Computed values

revTPSS predicts that AgLuS2 (R-3m) (in the unit cell of KLuS2) has a hole mass (harmonic mean over directions) of 0.413 m_e. PBE predicts that GaN4Sc2Y (Cm) (in the unit cell of YSc2InN4) has a hole mass (harmonic mean over directions) of 0.682 m_e. LDA predicts that AlGaO3 (R-3) has a hole mass (harmonic mean over directions) of 1.610 m_e. PBE gives BIn2N7Sc4 (Imm2) (remark: doubtful) a hole mass (harmonic mean over directions) of 0.596 m_e. PBE gives Sr2TiSnO6 (P4mm) (+2.25% biaxial strain in the (001) plane) (remark: doubtful) a hole mass (harmonic mean over directions) of 1.125 m_e. GLLB-SC gives CuPt-ordered AsGa2P (+2.25% (0001) biaxial strain) a hole mass (harmonic mean over directions) of 0.157 m_e. PBEsol gives LuS4V (I41/amd) (-1% axial strain in the [110] direction) a hole mass (harmonic mean over directions) of 1.008 m_e, an energy relative to the unstrained cell of 0.183 meV/atom and a uniaxial stress, positive in tension of -0.234 GPa. LDA gives BeHgS8Zn6 (P3m1) a hole mass (harmonic mean over directions) of 0.713 m_e. PBE gives ZrPtGe (F-43m) a hole mass (harmonic mean over directions) of 0.374 m_e, a shear modulus (Hill average) of 59.84 GPa, a Young's modulus (Hill average) of 157.8 GPa, an elastic constant C11 of 203.5 GPa and an elastic constant C12 of 115.4 GPa. PBE+D3 predicts that MgO4SnZn2 (P-42m) (+0.8% axial strain in the [001] direction) (remark: doubtful) has a hole mass (harmonic mean over directions) of 1.700 m_e. PBE+D3 predicts that Ge3Si3N8 (Imm2) (+0.75% shear strain between [001] and [010]) has a hole mass (harmonic mean over directions) of 0.779 m_e. optB88-vdW gives Ge2N4Si (Cc) (+3.38% [010]/[001] shear strain) (remark: doubtful) a hole mass (harmonic mean over directions) of 1.410 m_e.